We ran r²SCAN on cubic ScIr2Al (Fm-3m) and found that its shear modulus is 120 GPa and its Young's modulus E is 303 GPa. We ran r²SCAN on cubic Mo4SiO8 (F-43m) and found that its E_form is -1.98 eV per atom. When trigonal Mg2HgSe3 (P3m1) (share: 17) is calculated with PBE0 with 17% exact exchange, the energy gap Eg from PBE0 with a mixing parameter of 17% is 1.57 eV. When rhombohedral Rb11Ag3O5 (R-3m) is calculated with r²SCAN+rVV10, the atomic volume is 25.1 Å3/atom. We ran phonons at Γ and the response to a field (r²SCAN) on monoclinic ZnAu2O4 (C2/m) (temperature: 900, bands: hse06, carriers: electrons, doping: 19) and found that its total (electronic + ionic) dielectric constant passed to AMSET is 10.9 and its effective polar optical phonon energy ħω_po is 38 meV. We ran r²SCAN on the (02-21) surface of rhombohedral La9Al5S21 (R3) and found that its γ_surf is 0.76 J m-2. When trigonal LiMgAlF6 (P312) (temperature: 300) is calculated with Boltzmann equation in PET-MAD, on a structure that the potential relaxed and DFT didn't, the proportion of lattice thermal conductivity due to interband phonon tunnelling at room temperature (Boltzmann transport, machine-learned interatomic potential) is 10.00 %, the MLIP-BTE ratio of four-phonon to total scattering for heat-conducting modes at room temperature is 7.0 %, the Λ at κ_cum/κL = 0.5 (MLP-based phonon BTE, 300 K) is 11.6 nm, the phonon thermal conductivity along a at room temperature from the BTE with MLIP force constants is 6.38 W/mK, the phononic thermal conductivity κph parallel to the crystallographic b axis at room temperature from the BTE with a machine learning potential (MLP) is 6.38 W/mK and the lattice thermal conductivity along the c axis at room temperature (BTE, MLIP) is 9.23 W/mK. When hexagonal NaMgPO4 (P63) is calculated with PBEsol, for one domain at 0 K, the magnitude of d33 along [001] is 6.5 pC/N. When tetragonal SrPt3Si (P4mm) is calculated with phonons alone in r²SCAN, at 300 K, the r2SCAN electron mean free path at room temperature is 30.4 nm. When tetragonal TlAlGeSiO6 (I41/a) (temperature: 300) is calculated with r²SCAN, the c-axis lattice thermal conductivity at room temperature from the Boltzmann transport equation with r2SCAN is 1.04 W/mK. We ran r²SCAN on orthorhombic Li3CuS8 (P21212) and found that its E_form is -0.55 eV per atom. We ran full matrix elements in PBEsol, on HSE06's bands on SnSi (F-43m) (carriers: both) and found that its μe from full e–ph matrix elements is 820 cm2/V·s and its hole mobility calculated with full matrix elements is 1700 cm2/V·s.